Simulation summary

[a mean-field microkinetic model on rev-vdW-DF2 (worse than guessing on published processes)] plasma-free ALD of Rh metal on Rh(111) with the Rh(I) precursor CpRh(CO)2 and HCHO, doses: 10 Pa for 2 s then 100 Pa for 10 s, with 5 s purges (remark: this model missed its lab check; the model has no sink for the precursor's carbon, so any that stays limits growth; no growth of Rh, with solid C favoured; that may be false, as this functional puts deposition too far uphill): net Rh gain per ALD cycle at a substrate temperature of 100 °C = 0.00 atoms/nm², net Rh gain per ALD cycle at a substrate temperature of 200 °C = 0.00 atoms/nm², net Rh gain per ALD cycle at a substrate temperature of 300 °C = 0.00 atoms/nm², net Rh gain per ALD cycle at a substrate temperature of 400 °C = 0.0095 atoms/nm²